{"formula": "Ru (0001), bare", "case": "reaction RuO4 → RuO3* + O* at a full inhibitor layer of 2,2,6,6-tetramethyl-3,5-heptanedione (enol) (bound by Hthd → C11H19O2* + ½ H2; 1.9 per nm²), 1.57 nm² cell", "xc": "optB88-vdW//r2SCAN+rVV10", "remark": "not checked against measurements; other bonds change too; the inhibitors move aside, over an unknown barrier", "reaction energy to the adsorbed products, relative to the separated reactants [eV]": -5.03}
{"formula": "the reaction BF* + H* → HF* + B* on Mo(111)", "xc": "RPBE//rev-vdW-DF2", "remark": "not checked against measurements", "reaction energy with each species adsorbed separately [eV]": 1.29}